First-principles data

Q: What does r2SCAN+rVV10 give for CoCp(CO)2 adsorbed on hydroxylated monoclinic ZrO2(-111), with 4.5 bridging OH per nm² (coverage 0.75 per nm², intact)?
A: The d_min(O_ads-Zr_surf) is 2.68 Å, the O-H(surf)···O hydrogen bond length (shortest, H···O) is 1.94 Å, the largest change in Co–C bond distance upon adsorption is -0.045 Å and the maximum change in C–C bond length upon adsorption is 0.028 Å.